Crystal; Symmetry; System; Theory; Remark; Result
ZrCu2Sn; P63/mmc, hexagonal; Zr-site Hf, 1 out of 8; HSE06; -; electronic DOS in a window of about ±0.4 eV centered on the Fermi energy 0.195 states/eV per atom
La4SbSe3; I4/mmm, tetragonal; Sb-site Pb, 1 out of 5; HSE06; -; electronic DOS in a window of about ±0.4 eV centered on the Fermi energy 0.420 states/eV per atom
Ge6Se5S; Imm2; -; r2SCAN+rVV10; -; "electronic DOS in a window of about ±0.4 eV centered on the Fermi energy 0.085 states/eV per atom; mixing energy relative to GeS and GeSe in the Amm2 structure 3.764 meV per atom"
W2Mo5CrN8; P3m1, trigonal; -; HSE06; -; electronic DOS in a window of about ±0.4 eV centered on the Fermi energy 0.337 states/eV per atom
Cu6GaSn; P-6m2, hexagonal; -; r2SCAN-L; -; electronic DOS in a window of about ±0.4 eV centered on the Fermi energy 0.291 states/eV per atom
Hf3S3Se2Te; P3m1, trigonal; Te-site P, 1 out of 4; r2SCAN+D3(BJ); -; electronic DOS in a window of about ±0.4 eV centered on the Fermi energy 0.107 states/eV per atom
NaCl-type gallium(II) telluride; -; Ga-site Si, 1 out of 27; PBEsol; doubtful; electronic DOS in a window of about ±0.4 eV centered on the Fermi energy 0.461 states/eV per atom
La3Ni2N3Sb2; I4/mmm; -; r2SCAN+rVV10; -; electronic DOS in a window of about ±0.4 eV centered on the Fermi energy 0.272 states/eV per atom